BaSr3N2Br2 (space group R-3m) by r²SCAN -> shear modulus 27 GPa, Young's modulus 67 GPa
Co2Ni2Ge (space group R-3m) by r²SCAN -> shear modulus 56 GPa, Young's modulus 152 GPa